Calculated properties

- Σ39 (111) twist grain boundary in fcc Ir: PBEsol with spin–orbit coupling + Landauer transport (remark: the same calculation in r2SCAN missed its lab check) specific resistance 0.460 fΩ m², mean electron reflection probability 45.5 %, Landauer conductance per area 0.9888 ×10¹⁵ S/m²
- Cl at 12.3 atoms per nm² sandwiched between hcp Ru(0001) leads, listed in order from bottom to top, close-packed rows aligned in plane: r2SCAN + Landauer transport (remark: this method missed its lab check on sharp joins of pure metals; an idealized interface; tunneling, so only an order of magnitude) specific resistance 254 fΩ m², mean electron reflection probability 99.8 %, Landauer conductance per area 0.003932 ×10¹⁵ S/m²
- Σ3(77-2)/(1 1 10)[1-10] asymmetric tilt GB in bcc Ta: PBEsol with spin–orbit coupling + Landauer transport (remark: the same calculation in r2SCAN missed its lab check) specific resistance 0.589 fΩ m², mean electron reflection probability (incident from the (77-2) grain) 50.4 %, mean electron reflection probability (incident from the (1 1 10) grain) 51.9 %, Landauer conductance per area 0.8682 ×10¹⁵ S/m²
- Σ55 (756)[11-2] symmetric tilt grain boundary in bcc W: PBEsol with spin–orbit coupling + Landauer transport (remark: the same calculation in r2SCAN missed its lab check) specific resistance 1.40 fΩ m², mean electron reflection probability 52.5 %, Landauer conductance per area 0.3756 ×10¹⁵ S/m²
- Σ3 (112)[1-10] symmetric tilt grain boundary (coherent twin) in bcc Mo: PBEsol + Landauer transport (remark: the same calculation in r2SCAN missed its lab check) specific resistance 0.641 fΩ m², mean electron reflection probability 44.3 %, Landauer conductance per area 0.6905 ×10¹⁵ S/m²
- 78° asymmetrical (-7 -4 5)//(-8 -1 -5) grain boundary of CuAl2 (θ phase): LAK + Landauer transport (remark: the same calculation in r2SCAN missed its lab check on pure metals' clean boundaries) specific resistance 0.983 fΩ m², mean electron reflection probability (incident from the (-7 -4 5) grain) 48.3 %, mean electron reflection probability (incident from the (-8 -1 -5) grain) 47.7 %, Landauer conductance per area 0.4887 ×10¹⁵ S/m²
- the C11b WSi2(110) / about 10 Å of melt-quenched TaN / C11b WSi2(110) junction, the lowest in energy of 3 small samples, listed from the bottom up, close-packed rows parallel: PBEsol + Landauer transport (remark: the same calculation in r2SCAN missed its lab check on sharp joins of pure metals; a learned potential made the glass; sensitive to the cell, as the crystal has few channels) specific resistance 15.8 fΩ m², mean electron reflection probability 68.5 %, Landauer conductance per area 0.04349 ×10¹⁵ S/m²
- Σ7 (21-30) twin boundary in WC-type MoP: r2SCAN + Landauer transport (remark: this method missed its lab check on pure metals' clean boundaries) specific resistance 2.64 fΩ m², mean electron reflection probability 61.4 %, Landauer conductance per area 0.2322 ×10¹⁵ S/m²
- Au(111)–Ir(111) junction of two fcc metals, lower crystal first, 12:13 ratio of surface cells, max. strain 1.5%, 16° between close-packed directions of adjacent crystals: LAK + Landauer transport (remark: the same calculation in r2SCAN missed its lab check; an idealized interface) specific resistance 0.678 fΩ m², mean electron reflection probability (incident from the lower Au) 23.0 %, mean electron reflection probability (incident from the upper Ir) 64.5 %, Landauer conductance per area 0.6451 ×10¹⁵ S/m²
- hcp Ru(0001) / 4 atomic planes of fcc Ir(111) / hcp Ru(0001) junction, lowest layer listed first, strain within 0.4%, close-packed rows parallel: PBEsol + Landauer transport (remark: the same calculation in r2SCAN missed its lab check on sharp joins of pure metals; an idealized interface) specific resistance 0.277 fΩ m², mean electron reflection probability 31.4 %, Landauer conductance per area 1.132 ×10¹⁵ S/m²
- fcc Al(111)/Al(111) interface with 8 × 10¹⁴ N atoms/cm² between the two sides, bottom-to-top order, close-packed directions parallel, both leads aligned: PBEsol + Landauer transport (remark: the same calculation in r2SCAN missed its lab check on sharp joins of pure metals; an idealized interface) specific resistance 0.822 fΩ m², mean electron reflection probability 54.8 %, Landauer conductance per area 0.6667 ×10¹⁵ S/m²
- the (312) twin boundary in C11b MoSi2: PBEsol + Landauer transport (remark: the same calculation in r2SCAN missed its lab check on pure metals' clean boundaries; sensitive to the cell, as the crystal has few channels) specific resistance 7.30 fΩ m², mean electron reflection probability 49.0 %, Landauer conductance per area 0.06720 ×10¹⁵ S/m²
- Σ13 (431)[-111] symmetric tilt grain boundary in L12 Al3Sc: LAK + Landauer transport (remark: the same calculation in r2SCAN missed its lab check on pure metals' clean boundaries) specific resistance 1.81 fΩ m², mean electron reflection probability 50.7 %, Landauer conductance per area 0.2795 ×10¹⁵ S/m²
- bcc Mo(110)/CsCl-type IrAl(110) interface, bottom → top, 4:2 surface cells, ε_max = 2.6%, close-packed rows ∥: PBEsol with spin–orbit coupling + Landauer transport (remark: the same calculation in r2SCAN missed its lab check on sharp joins of pure metals; an idealized interface) specific resistance 7.07 fΩ m², mean electron reflection probability (incident from the lower Mo) 91.2 %, mean electron reflection probability (incident from the upper IrAl) 63.8 %, Landauer conductance per area 0.1097 ×10¹⁵ S/m²
- Σ9 (111)/(-1-15)[1-10] asymmetric tilt grain boundary in fluorite NiSi2: LAK + Landauer transport (remark: the same calculation in r2SCAN missed its lab check on pure metals' clean boundaries; a lower structure may exist) specific resistance 6.04 fΩ m², mean electron reflection probability (incident from the (111) grain) 77.1 %, mean electron reflection probability (incident from the (-1-15) grain) 75.1 %, Landauer conductance per area 0.1260 ×10¹⁵ S/m²
- the C54 TiSi2(001) / 3.4 F atoms per nm² / C54 TiSi2(001) junction, listed from the bottom up, close-packed rows parallel, with a the shortest axis and c the longest: PBEsol + Landauer transport (remark: the same calculation in r2SCAN missed its lab check on sharp joins of pure metals; an idealized interface) specific resistance 1.99 fΩ m², mean electron reflection probability 51.7 %, Landauer conductance per area 0.2598 ×10¹⁵ S/m²